DFT results

Within HISS, the (110) surface of TaNbW2 (Fm-3m) (9.1 Å film) is found to have a calculated electronic band gap of 0.0 eV.

monoclinic AlB₂P₂As(100) (C2) (film 10.3 angstroms in thickness) was studied in HSE12s+SOC, where its calculated electronic band gap equals 1.2 eV.

Ti4CdCu (Pmmn) was studied in DFT-HSE06, where its calculated electronic band gap equals 0.0 eV.

Within HISS, a film with its surfaces parallel to the (001) planes of In₂Zr (slab thickness of about 14 Å) is found to have a calculated electronic band gap of 0.0 eV.

orthorhombic Nb₂Ta(010) (Cmmm) (film 13.9 angstroms in thickness) was studied in DFT-HSE06, where its calculated electronic band gap equals 0.0 eV.

Within r2SCAN+D3(BJ), orthorhombic Cu₂Rh₂Ir₃ (Imm2) is found to have a calculated electronic band gap of 0.0 eV.

hexagonal SrAs(112̄0) (P6̄m2) (film 14.4 angstroms in thickness) was studied in r2SCAN+SOC (remark: doubtful: the gap is so narrow that the bands may be crossed or inverted), where its calculated electronic band gap equals 0.1 eV.

orthorhombic NbTaHf₂Ge₂(001) (Immm) (film 7.3 angstroms in thickness) was studied in DFT-PBEsol, where its calculated electronic band gap equals 0.0 eV.

Within DFT (LDA), monoclinic Zr₂Y₂O₇(010) (C2/m) (film 14.1 angstroms in thickness) is found to have a calculated electronic band gap of 3.6 eV.

rhombohedral SnSrF₆ (R3̄m) was studied in DFT-HSE06, where its calculated electronic band gap equals 7.2 eV.

CsScS2 (R3m) was studied in HISS, where its calculated electronic band gap equals 3.2 eV.

tetragonal Ga₂Y₄O(100) (I4/mmm) (film 4.5 angstroms in thickness) was studied in BEEF-vdW, where its calculated electronic band gap equals 0.0 eV.

Within DFT-r2SCAN, triclinic Pd₈Pt₃Mg₂ (P1̄) is found to have a calculated electronic band gap of 0.0 eV.

Within r2SCAN+SOC, monoclinic Ga₂Ag₇Au₂ (C2/m) is found to have a calculated electronic band gap of 0.0 eV.

tetragonal SnAu₂Y₂(101) (P4₂/mnm) (film 10.7 angstroms in thickness) was studied in HSE03, where its calculated electronic band gap equals 0.0 eV.

A film with its surfaces parallel to the (010) planes of AuAsTe (film thickness ~8 Å, plane indexed on the ordered lattice, Bi replacing the outermost As atoms) was studied in DFT-HSE06, where its calculated electronic band gap equals 0.0 eV.

rhombohedral ScNaS₂(112̄0) (R3̄m) (film 3.7 angstroms in thickness) was studied in DFT-HSE06, where its calculated electronic band gap equals 3.9 eV.

Within HISS, the (11-20) surface of YNi4GaAl2 (R-3m) (6.0 Å film) is found to have a calculated electronic band gap of 0.0 eV.

Within evGW0@r2SCAN, trigonal AgPt₂Se₃ (P3̄m1) (remark: doubtful: the gap is so narrow that the bands may be crossed or inverted) is found to have a calculated electronic band gap of 0.1 eV.

Within DFT-PBEsol, NaSe (P63/mmc) is found to have a calculated electronic band gap of 0.4 eV.

Within TM, rhombohedral La₂SbSe(112̄0) (R3̄m) (film 4.4 angstroms in thickness) is found to have a calculated electronic band gap of 0.0 eV.

orthorhombic Co₃FeGe(001) (Cmcm) (film 4.0 angstroms in thickness) was studied in DFT-r2SCAN, where its calculated electronic band gap equals 0.0 eV.

cubic Au₂CaBa(110) (Fm3̄m) (film 8.0 angstroms in thickness) was studied in DFT-HSE06, where its calculated electronic band gap equals 0.0 eV.

Within HISS, tetragonal CoTa₈ (I4/mmm) is found to have a calculated electronic band gap of 0.0 eV.